Computed values

* amorphous Hf₀.₇₈La₀.₁₂Ti₀.₁O₁.₉₄: r²SCAN with HSE06's shift (remark: a learned potential made the glass) calculated Tauc-plot optical bandgap 4.20 eV, refractive index at 633 nm 2.124
* amorphous Si53Al19Ba18Ca10 oxynitride with 18% N: r²SCAN with HSE06's shift (remark: a learned potential made the glass) calculated Tauc-plot optical bandgap 5.48 eV, refractive index at 633 nm 1.691